DFT results

r2SCAN+rVV10//rev-vdW-DF2 run on cyclo[C(CH₂CH₃)(SiH₃)CHCHCHCH]* to cyclo[C(CH₂CH₃)(SiH₂)CHCHCHCH]* + H* over Ni-terminated δ-Ni₂Si(100) (axes b < a < c) (remark: not checked against measurements) finished: ΔrE for separately adsorbed species = -0.22 eV
r2SCAN on r2SCAN+rVV10 geometries run on bare Rh(111) surface, C atom (bonded to 3 H and N; one of 4 alike) of intact adsorbed SiMe2(NMe2)2, coverage 1.01 per nm² finished: Bader effective charge of carbon in the ground state = 0.25 e, Bader charge on core-ionised C, counting the hole's positive charge = -0.80 e, Bader electrons gained by the adsorbate upon core-hole creation (overestimates the charge transfer) = 0.48, initial-state C 1s CLS range over like atoms (max − min) = 0.06 eV